First-principles data

* NaSrLaF6 (P3), H_{i}⁰, 27-atom host supercell: TASK net μ_spin per cell 1 Bohr magnetons
* CaAl2Se4 (I422): mTASK (remark: doubtful) direction-averaged hole mass m_h (harmonic mean) 1.069 m0
* LaAuS2 (Pmma), (001) surface plane, 17.3-Å-thick slab: HSE06 calculated smallest valence-to-conduction band gap at the same k-point 1.268 eV
* PtPdAgB (R3m), (11-20) surface plane, 4.6-Å-thick slab: r²SCAN+SOC (remark: doubtful: it includes the strain energy of another functional's geometry) specific surface energy 1.48 J m⁻²
* Ga3Al3AsSb5 (P3m1), Ga_{Al}⁰ (site 3 of 3), 36-atom simulation cell, with respect to the elemental phases: LDA (remark: doubtful: it includes the strain energy of another functional's geometry) defect formation energy 0.26 eV
* MnFeNiGa (F-43m): HSE06 DOS near E_F (about ±0.2 eV) 0.809 states/eV per atom, spin polarisation near the Fermi level -66.52 %, largest on-site spin moment 3.655 Bohr magnetons
* CaPd2Sn, (001) film, about 11 Å thick (on the ordered crystal's own axes), with Mg for the outermost Ca: PBEsol DOS near E_F (about ±0.2 eV) 0.432 states/eV per atom
* SrPt4Ge12 (Im-3), Ga substituting for Ge, 1 in 24: r2SCAN a 8.689 Å, average distance from the dopant site to its 4 nearest neighbors 2.621 Å, change in average atomic volume 0.204 %
* C49 HfGe2, (100) surface plane, 3.8-Å-thick slab: r2SCAN mean nearest-neighbour distance 2.575 Å, film thickness measured between the outermost atomic centers 4.261 Å, shortest interatomic distance d_min 2.496 Å
* Cs3TeO3F3 (R3): HSEsol calculated largest spacing between adjacent energy levels near the Fermi level 5.012 eV, calculated HOMO-LUMO energy gap ΔE_HL 5.012 eV
* MgPtSn (P-62m): r2SCAN DOS near E_F (about ±0.2 eV) 0.307 states/eV per atom
* YNiIn2 (Cmcm), (001) surface plane, 7.3-Å-thick slab: mBEEF work function 4.12 eV
* AgAsO3 (R-3), (10-11) surface, 12.4 Å film: TASK calculated band gap 1.87 eV
* Zr2CoNi2PdGe3 (Amm2): HSE12s calculated band gap 0.00 eV
* Hf4InTe8 (R-3m): PBEsol DOS near E_F (about ±0.4 eV) 0.351 states/eV per atom
* GeSi2 (P2/m): HSE06 calculated largest spacing between adjacent energy levels near the Fermi level 1.119 eV, calculated HOMO-LUMO energy gap ΔE_HL 1.119 eV
* CsRb3Au4 (R-3m): r2SCAN calculated band gap 0.74 eV
* La6CuSe5 (C2/m), V_{La}⁰ (site 2 of 2), 36-atom host supercell: HSE06 DOS near E_F (about ±0.4 eV) 0.488 states/eV per atom
* Y8C3NSe4 (R-3m), Cl_{Se} (site 1 of 2), 1 out of 8: HSE06 substitutional energy 0.35 eV
* W4O6I5Br3 (P1): r²SCAN+rVV10 atomic volume 24.8 Å³/atom
* TaNb2MoS8 (Pmm2), Nb_{i}⁰, 24-atom simulation cell, with respect to the elemental phases: rVV10 defect formation energy -1.95 eV
* Mg2Ag2In, thin (100)-oriented layer, roughly 8 angstroms thick, using the ordered phase's crystallographic axes, outermost silver atoms replaced by gold: HSE06 DOS near E_F (about ±0.2 eV) 0.346 states/eV per atom
* HfAuCu4 (F-43m), Sc substituting for Hf, 1 in 4: r2SCAN DOS near E_F (about ±0.4 eV) 0.430 states/eV per atom
* Sr3Pd3Si (P-1): AM05 DOS near E_F (about ±0.4 eV) 0.468 states/eV per atom